| formula | symmetry | case | functional | result |
|---|---|---|---|---|
| Heusler Rh2MnGe (110) surface | Fm-3m | top layer Rh2MnGe, then Rh2MnGe | DFT-r2SCAN | surface energy σ 1.54 J m⁻² |
| monoclinic BiS2 (bismuth disulfide) | C2/m | (31-2) surface, top layer S, then S and S, from the bulk band edges | DFT-HSE06 | ionization potential 5.50 eV |
| tetragonal La3Co2B2N3 (001) surface | I4/mmm | top layer N, then La and, on the other side, top layer LaN, then N | DFT-r2SCAN | mean E_surf 0.82 J m⁻²; average of the principal surface stresses (mean of both faces, tension positive) 2.6 N/m |
| tetragonal AgAl3As2Te2 | P-4m2 | silver vacancy | DD-RSH-CAM | (0/1-) defect level above the top of the valence band 0.09 eV; (0/1-) defect level below the bottom of the conduction band 1.63 eV |